According to MS-PBEl, SrCaPd2Ga4Si2 in C2 (remark: doubtful: this method may have relaxed the cell to another structure than the given one) has a mean density of states in a window of roughly ±0.4 eV centred on E$_F$ of 0.325 states/eV per atom and an energy of mixing ΔE$_{mix}$ (reference states: CaPdGa$_2$Si and SrPdGa$_2$Si, both in space group Imm2) of 6.526 meV per atom.
According to SCAN, Ce4B3C5 in Pmm2 has a mean density of states in a window of roughly ±0.4 eV centred on E$_F$ of 0.655 states/eV per atom.
According to DFT-PBEsol, Sc2Zn3Al in P63/mmc has a mean density of states in a window of roughly ±0.4 eV centred on E$_F$ of 0.778 states/eV per atom.
At the r2SCAN+SOC level, a neutral vacancy on the Zn sublattice (site 1 of 4) in trigonal Mg$_3$RuZn$_8$ in P3m1 (36 atoms per supercell) shows a mean density of states in a window of roughly ±0.4 eV centred on E$_F$ of 0.265 states/eV per atom.